Formula & System & Method & Remark & ΔE$_{ads}$, reactive, from the gas phase (exothermic < 0) [eV] \\
\hline
EtSH adsorbed on bare TiN(111), ending in Ti & coverage 1.08 per nm², reacted: split into C2H2 (on Ti), S (on Ti) and 4 × H (on Ti), 3 C-H, 1 S-C and 1 S-H bonds opened & r²SCAN+rVV10 & this method missed its lab check; the slab's magnetism is unchecked; the slab's magnetism is probably much exaggerated; other products may be lower & -10.44 \\
N,N'-diisopropyl-N'',N''-dimethylguanidine adsorbed on α-cristobalite SiO2(101) with 4.9 single silanols per nm² & coverage 0.61 per nm², reacted: C9H22N3 (with H from the surface, unbound) & RPBE-D3//r²SCAN+rVV10 & the same calculation in r2SCAN+rVV10 missed its lab check; other products may be lower & -1.43 \\
AlMe2Cl adsorbed on bare β-Si3N4(0001) & coverage 0.67 per nm², reacted: split into Al (on N), 2 × CH3 (on Si) and Cl (on Si), 2 Al-C and 1 Al-Cl bonds opened & ωB97M-V//r²SCAN+rVV10 & not checked against measurements; counts from the monomer, though the vapour can be largely dimers; the surface is metastable, as it has a lower form; other products may be lower & -7.41 \\
MoO$_2$Cl$_2$ on amorphous HfO$_2$ (6.7 F per nm²) & coverage 0.84 per nm², reacted: split into MoO2Cl (on Hf and O) and Cl (on Hf), 1 Mo-Cl bond opened & HSE06-D3//r²SCAN+rVV10 & not checked against measurements; one small patch, and a learned potential made the glass; the surface is metastable, as it has a lower form; other products may be lower & -1.72 \\
Cl$_2$ adsorbed on the clean GaN(10-10) surface & coverage 1.01 per nm², reacted: split into Cl (on N) and Cl (on Ga), 1 Cl-Cl bond opened & RPBE-D3//r²SCAN+rVV10 & not checked against measurements; other products may be lower & -2.90 \\
MoCl$_5$ on the bare Y$_2$O$_3$(111) surface, bixbyite structure & coverage 0.52 per nm², reacted: split into MoCl4 (on O and Y) and Cl (on Y), 1 Mo-Cl bond opened & RPBE-D3//r²SCAN+rVV10 & not checked against measurements; other products may be lower & -4.37 \\
SiH$_2$(ads) on clean Mo(110) & coverage 0.89 per nm², reacted: split into SiH (on Mo) and H (on Mo), 1 Si-H bond opened & RPBE & the same calculation in r2SCAN+rVV10 missed its lab check; other products may be lower & -4.07 \\
SiH3 adsorbed on bare NiSi(010), in the setting Pnma, whose b is the shortest axis & coverage 0.89 per nm², reacted: split into SiH2 (on Ni and Si) and H (on Si), 1 Si-H bond opened & rev-vdW-DF2 & not checked against measurements; the thin slab distorts; the surface is metastable, as it has a lower form; other products may be lower & -3.29 \\
H$_2$S adsorbate on a bare silicon (100) substrate, p(2×2) buckled-dimer surface & coverage 0.85 per nm², reacted: split into SH (on Si) and H (on Si), 1 S-H bond opened & ωB97M-V//r²SCAN+rVV10 & the same calculation in r2SCAN+rVV10 missed its lab check; other products may be lower & -2.27 \\
Sn(NMe2)4 adsorbed on bare Ru(0001) & coverage 0.99 per nm², reacted: split into SnC6H18N3 (on Ru) and C2H6N (on Ru), 1 Sn-N bond opened & vdW-DF2 & the same calculation in r2SCAN+rVV10 missed its lab check; other products may be lower & -3.54 \\
AlMe2Cl adsorbed on bare WC(0001), ending in W & coverage 1.14 per nm², reacted: split into AlC2H6 (on W) and Cl (on W), 1 Al-Cl bond opened & vdW-DF2 & the same calculation in r2SCAN+rVV10 missed its lab check; counts from the monomer, though the vapour can be largely dimers; other products may be lower & -1.57 \\
HF adsorbed on bare α-Al2O3(0001) & coverage 0.73 per nm², reacted: split into F (on Al) and H (on O), 1 F-H bond opened & HSE06-D3//r²SCAN+rVV10 & not checked against measurements & -2.35 \\
SiMe3(NMe2) adsorbed on bare θ-TaN(0001), ending in Ta & coverage 1.12 per nm², reacted: split into SiC4H12N (on Ta), CH2 (on Ta) and H (on Ta), 1 Si-C and 1 C-H bonds opened & r²SCAN+rVV10 & this method missed its lab check; the surface is metastable, as it has a lower form; other products may be lower & -5.16 \\
SiCl$_4$ adsorbed on the clean RuAl(110) surface & coverage 1.00 per nm², reacted: split into SiCl2 (on Ru) and 2 × Cl (on Al and Ru), 2 Si-Cl bonds opened & vdW-DF2 & the same calculation in r2SCAN+rVV10 missed its lab check; other products may be lower & -1.94 \\
BCl$_3$/wurtzite ZnO(10-10) adsorption system, fluorinated surface with 11.9 fluorine atoms/nm² & coverage 0.75 per nm², reacted: split into BCl2 (on O) and Cl (on Zn), 1 B-Cl bond opened & rev-vdW-DF2//r²SCAN+rVV10 & not checked against measurements; the surface is metastable, as it has a lower form; other products may be lower & -1.46 \\
SiH$_4$(ads) on clean Rh(111) & coverage 1.01 per nm², reacted: split into SiH (on Rh) and 3 × H (on Rh), 3 Si-H bonds opened & vdW-DF2 & the same calculation in r2SCAN+rVV10 missed its lab check & -1.84 \\